{"compound": "K2OsBr6", "space_group": "C2/m", "system": "(001) surface, 11.9 Å film", "method": "r²SCAN", "largest spin moment on one atom [μB]": 1.395}
{"compound": "LiMoOsAl", "space_group": "No. 216", "system": "neutral Mo on the Os site, 32-atom cell", "method": "HSE06", "density of states within about 0.4 eV of the Fermi level [states/eV per atom]": 0.300}
{"compound": "MgCu2In", "space_group": "No. 225", "system": "(110) surface plane, 6.6 Å film", "method": "r²SCAN+SOC", "remark": "doubtful", "density of states within about 0.2 eV of the Fermi level [states/eV per atom]": 0.397}
{"compound": "Ba4TeI4", "space_group": "No. 12", "system": "(001) surface plane, 10.3 Å film", "method": "BEEF-vdW", "work function [eV]": 2.76}
{"compound": "Ca4Mg", "space_group": "No. 87", "system": "neutral Mg on the Ca site, 25-atom cell", "method": "PBEsol", "density of states within about 0.4 eV of the Fermi level [states/eV per atom]": 1.128}
{"compound": "LiLa2O3H", "space_group": "Immm", "system": "(010) surface, 7.5 Å film", "method": "PBEsol", "electron affinity [eV]": 1.51}
{"compound": "HfTiMoNi", "space_group": "No. 99", "system": "(110) surface plane, 6.7 Å film", "method": "PET-OMat-S (machine-learned potential)", "surface energy [J/m2]": 1.98}
{"compound": "K2HOBr", "space_group": "P21/m", "system": "(010) surface, 8.4 Å film", "method": "r²SCAN+D3(BJ)-ATM", "electron affinity [eV]": 1.08}
{"compound": "LaPd3RhHg", "space_group": "No. 160", "method": "MACE-MPA-0 (machine-learned potential)", "shear modulus (Hill average) [GPa]": 32.85, "Young's modulus (Hill average) [GPa]": 89.26, "highest zone-centre vibration of the computed cell [cm⁻¹]": 212.6, "energy of mixing from LaPd4Hg and LaRh4Hg in the F-43m structure [meV/atom]": 24.65, "Poisson's ratio (Hill average)": 0.359, "longitudinal speed of sound in a polycrystal [km/s]": 3.666}
{"compound": "YHg3", "space_group": "No. 194", "system": "(10-10) surface plane, 11.3 Å film", "method": "r²SCAN+SOC", "density of states within about 0.2 eV of the Fermi level [states/eV per atom]": 0.643}
{"compound": "HgInPSe", "space_group": "No. 160", "system": "(11-20) surface plane, 8.4 Å film", "method": "BEEF-vdW", "ionization energy [eV]": 5.64}
{"compound": "HfTi2Fe3Rh3Ga3", "space_group": "Imm2", "method": "HSE06", "energy of formation [eV/atom]": -0.57}